Task: estimate the r2SCAN result for Mg6AgGa (space group Fmmm, orthorhombic).
Answer: calculated energy gap 0.00 eV